Calculated properties

HSE06 gives europium thiosilicate (Eu2SiS4) (space group No. 11) a clamped-ion dielectric permittivity ε(∞) of 4.96, a refractive index n of 2.23, a Δn of 0.046, a sub-gap reflectivity R of 0.145 and an optical polarizability of 22.5 Å³ per formula unit.

HSE06 gives silver zinc gallium fluoride (AgZnGaF6) (space group No. 163) a clamped-ion dielectric permittivity ε(∞) of 2.22, a refractive index n of 1.49, a Δn of 0.028, a sub-gap reflectivity R of 0.039 and an optical polarizability of 8.45 Å³ per formula unit.

r2SCAN and r2SCAN+rVV10 predicts that C6H15BrN3NaO3 (space group No. 159) has a clamped-ion dielectric permittivity ε(∞) of 2.69, an ionic part of the relative permittivity of 1.40, a refractive index n of 1.64, a Δn of 0.032, a sub-gap reflectivity R of 0.059 and an optical polarizability of 20.7 Å³ per formula unit.

r2SCAN predicts that Ge2ON2 (space group Cmc21) has a clamped-ion dielectric permittivity ε(∞) of 3.83, an ionic part of the relative permittivity of 3.27, a refractive index n of 1.96, a Δn of 0.114, a sub-gap reflectivity R of 0.105 and an optical polarizability of 8.00 Å³ per formula unit. Measurements on Ge2ON2 (phase not stated) find a refractive index of 1.8 (film, GeO2 layer nitrided by long ammonia anneal).

r2SCAN and r2SCAN+rVV10 gives P2Se6Sr2 (space group No. 14) a clamped-ion dielectric permittivity ε(∞) of 5.77, an ionic part of the relative permittivity of 3.47, a refractive index n of 2.40, a Δn of 0.055, a sub-gap reflectivity R of 0.170 and an optical polarizability of 39.1 Å³ per formula unit.

HSE06 gives magnesium hafnium molybdenum oxide (MgHfMoO6) (space group No. 102) a clamped-ion dielectric permittivity ε(∞) of 4.89, a refractive index n of 2.21, a Δn of 0.070, a sub-gap reflectivity R of 0.142 and an optical polarizability of 13.9 Å³ per formula unit.

HSE06 gives iron(II) oxide (FeO) (space group No. 12) a clamped-ion dielectric permittivity ε(∞) of 4.77, a refractive index n of 2.18, a Δn of 0.065, a sub-gap reflectivity R of 0.138 and an optical polarizability of 2.76 Å³ per formula unit. In the lab, FeO (Fm-3m) shows an electronic permittivity of 11.13 (298 K, IR reflectivity) and a refractive index of 2.32 (at 589 nm, approximate value).

r2SCAN and r2SCAN+rVV10 predicts that Y2ZnSe4 (space group Fd-3m) has a clamped-ion dielectric permittivity ε(∞) of 6.79, an ionic part of the relative permittivity of 7.83, a refractive index n of 2.61, a Δn of 0.000, a sub-gap reflectivity R of 0.198 and an optical polarizability of 29.2 Å³ per formula unit.

HSE06 gives As4La2O9 (space group No. 2) a clamped-ion dielectric permittivity ε(∞) of 3.54, a refractive index n of 1.88, a Δn of 0.064, a sub-gap reflectivity R of 0.093 and an optical polarizability of 27.1 Å³ per formula unit.

HSE06 predicts that strontium diselenite (SrSe2O5) (space group No. 2) has a clamped-ion dielectric permittivity ε(∞) of 3.04, a refractive index n of 1.74, a Δn of 0.101, a sub-gap reflectivity R of 0.074 and an optical polarizability of 12.4 Å³ per formula unit.

HSE06 predicts that CoDy2O14S2Te2 (space group No. 2) has a clamped-ion dielectric permittivity ε(∞) of 3.19, a refractive index n of 1.78, a Δn of 0.101, a sub-gap reflectivity R of 0.079 and an optical polarizability of 28.7 Å³ per formula unit.

r2SCAN predicts that barium iridium niobium oxide (Ba2IrNbO6) (space group No. 225) has a clamped-ion dielectric permittivity ε(∞) of 6.86, an ionic part of the relative permittivity of 14.8, a refractive index n of 2.62, a Δn of 0.000, a sub-gap reflectivity R of 0.200 and an optical polarizability of 21.1 Å³ per formula unit.

HSE06 gives tavorite lithium iron fluorosulfate (space group No. 2) a clamped-ion dielectric permittivity ε(∞) of 2.51, a refractive index n of 1.58, a Δn of 0.032, a sub-gap reflectivity R of 0.051 and an optical polarizability of 7.29 Å³ per formula unit.

r2SCAN+U and HSE06 predicts that GeNiO6Ta (space group No. 102) has a clamped-ion dielectric permittivity ε(∞) of 5.75, an ionic part of the relative permittivity of 12.4, a refractive index n of 2.40, a Δn of 0.230, a sub-gap reflectivity R of 0.169 and an optical polarizability of 13.5 Å³ per formula unit.

r2SCAN+U and HSE06 gives BaCrO8P2 (space group No. 147) a clamped-ion dielectric permittivity ε(∞) of 3.68, an ionic part of the relative permittivity of 8.89, a refractive index n of 1.92, a Δn of 0.085, a sub-gap reflectivity R of 0.099 and an optical polarizability of 17.3 Å³ per formula unit.

r2SCAN gives zirconium oxide (Zr6O11) (space group No. 25) a clamped-ion dielectric permittivity ε(∞) of 6.63, an ionic part of the relative permittivity of 61.8, a refractive index n of 2.57, a Δn of 0.409, a sub-gap reflectivity R of 0.194 and an optical polarizability of 31.4 Å³ per formula unit.

r2SCAN gives BaBiO2Cl (space group Cmcm) a clamped-ion dielectric permittivity ε(∞) of 3.86, an ionic part of the relative permittivity of 8.29, a refractive index n of 1.97, a Δn of 0.168, a sub-gap reflectivity R of 0.106 and an optical polarizability of 12.9 Å³ per formula unit.

HSE06 gives BCaGaO4 (space group No. 37) a clamped-ion dielectric permittivity ε(∞) of 2.61, a refractive index n of 1.61, a Δn of 0.060, a sub-gap reflectivity R of 0.055 and an optical polarizability of 7.82 Å³ per formula unit.

HSE06 gives Mo2Se3Te (space group No. 187) a clamped-ion dielectric permittivity ε(∞) of 13.5, a refractive index n of 3.68, a Δn of 1.465, a sub-gap reflectivity R of 0.328 and an optical polarizability of 25.2 Å³ per formula unit.

r2SCAN predicts that Y3AlO6 (space group Cmc21) has a clamped-ion dielectric permittivity ε(∞) of 3.68, an ionic part of the relative permittivity of 9.55, a refractive index n of 1.92, a Δn of 0.021, a sub-gap reflectivity R of 0.099 and an optical polarizability of 14.7 Å³ per formula unit.

r2SCAN+U and HSE06 gives CrWF6 (space group R-3) a clamped-ion dielectric permittivity ε(∞) of 2.77, an ionic part of the relative permittivity of 2.20, a refractive index n of 1.66, a Δn of 0.041, a sub-gap reflectivity R of 0.062 and an optical polarizability of 9.14 Å³ per formula unit.

r2SCAN+U and HSE06 gives Fe4O9P2 (space group No. 14) a clamped-ion dielectric permittivity ε(∞) of 3.28, an ionic part of the relative permittivity of 5.90, a refractive index n of 1.81, a Δn of 0.009, a sub-gap reflectivity R of 0.083 and an optical polarizability of 17.4 Å³ per formula unit.

r2SCAN and r2SCAN+rVV10 gives rubidium gallium sulfide (RbGaS2) (space group No. 15) a clamped-ion dielectric permittivity ε(∞) of 4.02, an ionic part of the relative permittivity of 4.04, a refractive index n of 2.01, a Δn of 0.088, a sub-gap reflectivity R of 0.112 and an optical polarizability of 12.4 Å³ per formula unit.

r2SCAN+U and HSE06 gives cobalt palladium platinum oxide (CoPdPt2O6) (space group No. 65) a clamped-ion dielectric permittivity ε(∞) of 7.22, an ionic part of the relative permittivity of 3.58, a refractive index n of 2.69, a Δn of 0.177, a sub-gap reflectivity R of 0.209 and an optical polarizability of 17.9 Å³ per formula unit.

r2SCAN predicts that orthorhombic barium carbonate (space group No. 62) has a clamped-ion dielectric permittivity ε(∞) of 2.69, an ionic part of the relative permittivity of 4.71, a refractive index n of 1.64, a Δn of 0.152, a sub-gap reflectivity R of 0.059 and an optical polarizability of 6.57 Å³ per formula unit. In the lab, it shows a refractive index of 1.6 (pigment) and a size of the birefringence of 0.148 (witherite, single crystal, at 589 nm).

r2SCAN+U and HSE06 predicts that barium hafnium molybdenum oxide (Ba3Hf2MoO9) (space group No. 12) has a clamped-ion dielectric permittivity ε(∞) of 4.61, an ionic part of the relative permittivity of 26.5, a refractive index n of 2.15, a Δn of 0.026, a sub-gap reflectivity R of 0.133 and an optical polarizability of 27.9 Å³ per formula unit.

r2SCAN and r2SCAN+rVV10 gives AgP2Se6Y (space group No. 163) a clamped-ion dielectric permittivity ε(∞) of 6.84, an ionic part of the relative permittivity of 4.41, a refractive index n of 2.62, a Δn of 0.451, a sub-gap reflectivity R of 0.200 and an optical polarizability of 40.2 Å³ per formula unit.

HSE06 gives FeO6TeY (space group No. 163) a clamped-ion dielectric permittivity ε(∞) of 3.85, a refractive index n of 1.96, a Δn of 0.164, a sub-gap reflectivity R of 0.106 and an optical polarizability of 13.0 Å³ per formula unit.

HSE06 gives AgAu3S2 (space group R-3m) a clamped-ion dielectric permittivity ε(∞) of 7.13, a refractive index n of 2.67, a Δn of 0.308, a sub-gap reflectivity R of 0.207 and an optical polarizability of 21.8 Å³ per formula unit.

r2SCAN and r2SCAN+rVV10 predicts that S6Sb3Sc (space group No. 11) has a clamped-ion dielectric permittivity ε(∞) of 9.85, an ionic part of the relative permittivity of 29.0, a refractive index n of 3.14, a Δn of 0.386, a sub-gap reflectivity R of 0.267 and an optical polarizability of 41.7 Å³ per formula unit.

r2SCAN predicts that B5Ba2LiO10 (space group No. 11) has a clamped-ion dielectric permittivity ε(∞) of 2.81, an ionic part of the relative permittivity of 5.48, a refractive index n of 1.68, a Δn of 0.035, a sub-gap reflectivity R of 0.064 and an optical polarizability of 18.8 Å³ per formula unit.

HSE06 gives O9SiTi2Y2 (space group No. 12) a clamped-ion dielectric permittivity ε(∞) of 4.12, a refractive index n of 2.03, a Δn of 0.112, a sub-gap reflectivity R of 0.115 and an optical polarizability of 19.6 Å³ per formula unit.